Computed values

formula & space group & method & remark & hole conductivity effective mass (directional harmonic mean) [m_0] \\
\hline
Si3C5 & Cm & rev-vdW-DF2 & doubtful & 0.566 \\